First-principles data

* BaF2 [Fm-3m], CaF2-type, under pure shear stress on (111) along [11-2]: r2SCAN (remark: past the first instability in r2SCAN) volumetric strain at a shear strain of 28% 0.1 %, volumetric strain at a shear strain of 31.5% 0.6 %, volumetric strain at a shear strain of 35% 1.4 %
* gas-phase dissociative ionization e⁻ + InF3(SMe2) → InF2(SMe2) + F⁺ + 2 e⁻: CCSD(T)//ωB97X-D3(BJ) (remark: not checked against measurements) thermodynamic threshold energy at 0 K 22.11 eV
* amorphous In-Ga-Zn oxide (In:Ga:Zn = 1:3:6), Zn atom (neighbours O at 1.93, 2.11, 2.14 and 2.48 Å; H at 1.64 Å; nearest metal Ga at 2.82 Å; 1.64 Å from the defect) at an O vacancy holding two H (charge 0; as two H on metals; the missing O was bonded to 3 In and 1 Zn; nearest metals Zn at 2.3 Å, In at 2.3 Å, In at 2.4 Å, In at 2.5 Å and In at 3.0 Å): r2SCAN (remark: such values missed their lab check; a learned potential made the glass) ⁶⁷Zn quadrupolar coupling constant C_Q 39.9 MHz, EFG asymmetry parameter η 0.73
* transition state of the gas-phase silylation MoO2(acac)2 + SiHCl3 → MoO2(SiCl3)(acac) + Hacac, singlet path; Hacac: acetylacetone (enol), acac: acetylacetonate: ωB97X-D3(BJ) r(Mo–O) for the bond being broken 2.04 angstrom, Mayer bond index of the breaking Mo···O bond 0.56, r(H–Si) for the bond being broken 1.79 angstrom, Mayer bond index of the breaking H···Si bond 0.43, r_Mo–Si (forming bond) 2.87 angstrom, Mo–Si Mayer bond order (forming bond) 0.45
* extra H atom at an interstitial site near the amorphous La2O3/amorphous SiO2 interface, 1.6 Å from interface 2 in a-La2O3, coordinated by 1 La and 1 O in the +1 charge state and by 4 La in the -1 charge state: HSE06 (remark: one site in one model; a metastable level; includes a wider rearrangement of the stack; the H stays a proton, with its electrons on the stack's own atoms; not converged with the cell's size; its depth differs with its charge; this method missed its lab check; includes rebonding) vertical charge transition level above the VBM of amorphous La2O3 (charge -1 → 0) -0.35 eV, E_rel (q: -1 → 0, after the vertical transition) 2.59 eV, configuration coordinate displacement ΔQ for the 0/-1 transition 22.1 amu^½ Å
* Al,W co-doped antipolar orthorhombic Pbca HfO2 with 6.25% Al and 3.12% W on the cation sites, zero external stress, random alloy modelled by one Hf29Al2WO64 SQS: HSE06 on r²SCAN+rVV10 geometries (remark: not checked against measurements) HOMO offset relative to the polar orthorhombic Pca2_1 phase, with levels aligned at the anions -0.10 eV, anion-aligned conduction band edge, with the polar Pca21 phase's conduction band edge as zero -0.05 eV
* subsurface oxygen occupying an interstitial position in Ru(10-10), O coverage 4.3 atoms/nm² (3 per cell), most weakly bound atom at its most stable site 2.15–4.3 Å below the surface, the rest staying adsorbed: rev-vdW-DF2 (remark: this method missed its lab check on pure metals) energy referenced to oxygen adsorbed on the surface 3.85 eV
* vacuum-separated ZrO2 (101) slab containing 8 cation planes and constructed from the non-centrosymmetric orthorhombic structure (space group Pca2_1), [001] polar axis, added O coverage of 1 per 37 Å² on each face, bound as peroxide: one-shot HSE06 on r²SCAN+rVV10 orbitals and geometries (remark: not checked against measurements; includes the effect of the field from its faces' net charge; it may have no barrier to the lower form; only metastable) slab energy in excess of the bulk crystal and free O2 at 0 K, divided by the total area of both surfaces 1.817 J m-2, energy with respect to the bulk monoclinic (P21/c) phase and isolated O2 at 0 K 588.0 meV per cation
* Zn2SnO4 (P4122) containing 7.7×10²⁰ cm⁻³ substitutional Ce on Sn sites (6.25% site fraction), periodic charge-neutral doping, pristine r2SCAN lattice constants, SOC not included: LAK on r²SCAN geometries (remark: not checked against measurements) impurity potential seen by electrons 1.11 eV from E_C at a crystal momentum transfer of 0.63 Å⁻¹ (rms matrix element × V_cell) 38 eV Å³
* cubic ZnTe, H interstitial, charge state -1: HSE06 (remark: rough, as an atom is too loosely held to be harmonic) bond-stretching force constant k between H and its nearest Zn neighbor 3.7 eV/Å², radial H–Zn force constant k_r (2nd closest neighbouring Zn atom) 3.3 eV/Å², H–Zn bond-stretching force constant k (3rd–4th closest Zn atoms) -0.1 eV/Å², H–Te bond-stretching stiffness for each of the 2 Te atoms closest to H 1.0 eV/Å², H–Te bond-stretching force constant k (3rd–4th closest Te atoms) 0.9 eV/Å², k_stretch(H–Te) for the 5th nearest Te 1.3 eV/Å²
* a-InZnO (In:Zn = 2:1), O atom (bonded to 2 In and 2 Zn; 3.42 Å from the defect) at an O vacancy holding two H (charge +2; as one H on metal and a hydroxyl; the missing O was bonded to 1 In and 2 Zn; nearest metals Zn at 1.7 Å, In at 2.1 Å, Zn at 2.5 Å, In at 3.4 Å and In at 3.5 Å): r2SCAN (remark: not checked against measurements; a learned potential made the glass; without the cell's charged background, about 0.2 eV higher per unit of positive charge; with the core hole its sign may differ) O 1s binding energy shift without final-state effects, relative to the O average in the defect-free film 0.47 eV, initial-state contribution to the O 1s binding energy shift, referenced to the same atom with no defect present 0.11 eV
* Mg3CdTe4 [P-43m], Nb on the Mg site, ordered alloy, under the most favorable growth conditions for the defect, Δμ_Nb = -0.17 eV and Δμ_Mg = -1.2 eV relative to the elemental phases: r²SCAN+rVV10 with HSE06 band edges (remark: an unsure finite-size correction; not checked against measurements) formation energy in the +3 charge state with the Fermi level at the valence band maximum 0.03 eV
* quartz-type GeO2, N on the O site adjacent to Y on the Ge site, charge +1, spin 1/2, about C1 symmetry, nucleus: O with 2 Ge at 1.75 Å, 2.81 Å from the atom with the most spin: r²SCAN on HSE06 geometries (remark: a lower, rearranged state exists; in a test radical the isotropic part was over 25% off the all-electron value) ¹⁷O isotropic hyperfine coupling constant -2.79 MHz, A_dip(¹⁷O) (A∥ = A_iso + 2A_dip) -3.10 MHz
* H-transfer step from adsorbed CH3C(CH2)CH3 to the Ni(111) surface, CH3C(CH2)CH3* → CH3C(CH)CH3* + H*: r²SCAN+rVV10//rev-vdW-DF2 (remark: the same calculation in rev-vdW-DF2 missed its lab check) reaction barrier measured from the adsorbed reactant 0.61 eV, transition-state level on the energy profile, with the gas-phase reactant as zero -0.73 eV
* H_i (within the layer) in free-standing single-layer GaSe: HSE06 thermodynamically stable charge state with the Fermi level at mid-gap 1 e, highest thermodynamically stable charge state 1 e, minimum stable charge state -1 e
* amorphous In-Ga-Zn oxide (In:Ga:Zn = 2:1:2), In atom (bonded to 6 O; 3.70 Å from the defect) at an O vacancy with one H 2.9 Å away (charge -1; as H on metal; the missing O was bonded to 2 Ga and 1 Zn; the metals nearest to the vacant site are In at 2.1 Å, In at 2.1 Å, Zn at 2.2 Å, Zn at 3.3 Å and Ga at 3.4 Å): LAK on r²SCAN geometries (remark: such values missed their lab check, which had only other elements; a learned potential made the glass; it may ionize in a larger cell; metals trap two of the electrons, and in HSE06 such forms are almost never as stable as charge +1; includes a lasting rearrangement of the glass) ¹¹⁵In quadrupole coupling C_Q (eQV_zz/h) -186 MHz